Co₆NiGe (P-6m2, #187), biaxially strained by +0.75% in the (0001) plane
functional: DFT (PBEsol)
average DOS within approximately ±0.2 eV of the Fermi level: 1.138 states/eV per atom
degree of spin polarisation around EF: -69.75 %
maximum spin magnetic moment on a single atom: 1.478 Bohr magnetons
strain energy: 1.751 meV/atom
average of the two in-plane principal stresses (tension taken as positive): 3.320 GPa

InW₃ (P4/mmm, #123)
functional: HISS
single-crystal elastic constant C33: 285.0 GPa
single-crystal elastic constant C44: 145.0 GPa
Poisson's ratio (Voigt–Reuss–Hill average): 0.287
isotropic aggregate VP: 4.667 km/s
isotropic aggregate VS: 2.549 km/s
Debye temperature (elastic): 329.8 K

Pt₂Ge (P6₃/mmc, #194)
functional: vdW-DF-C09
average DOS within approximately ±0.2 eV of the Fermi level: 0.480 states/eV per atom

Al₅PdY (P4/mmm, #123)
functional: r2SCAN meta-GGA
average DOS within approximately ±0.2 eV of the Fermi level: 0.288 states/eV per atom
Hill-averaged shear modulus GH: 67.72 GPa
E_VRH: 164.6 GPa
single-crystal elastic constant C11: 211.2 GPa
single-crystal elastic constant C12: 19.54 GPa
single-crystal elastic constant C13: 51.39 GPa